Cmcm YGe(001) on Fm-3m TiN(100)
functional: r²SCAN+rVV10
work of separation per unit area: 1.10 J/m2
shortest distance across the interface: 2.45 Å
contact potential across the interface: 0.371 eV

tetragonal TiAlN2(001) [rock salt (100)] grown on rhombohedral Sr2NI(0001)
functional: r²SCAN+rVV10
remark: this method failed a lab check: work of separation
work of separation per unit area: 0.504 J/m2

cubic CaF2(111) grown on orthorhombic Ba2ZnAs2(110)
functional: r²SCAN+rVV10
work of separation per unit area: 0.293 J/m2
shortest distance across the interface: 2.75 Å
dipole-induced potential shift at the interface: 0.263 eV

cubic NdPt2(111) grown on trigonal ZrSe2(0001)
functional: r²SCAN+rVV10
remark: this method failed a lab check: work of separation
work of separation per unit area: 1.52 J/m2